| compound | symmetry | case | theory | electronic density of states near the Fermi level (within about 0.4 eV) [states/eV per atom] |
|---|---|---|---|---|
| Be<sub>4</sub>B | P4/nmm, No. 129 | - | r2SCAN | 0.084 |
| Ti2VC3 | I4/mmm | N substituting for C (next to 5 Ti and 1 V), 6.67% N | BEEF-vdW | 0.404 |